## Ag2HgSiSe4 (space group I-4)
HSE06+D3 results
formation energy: -0.32 eV/atom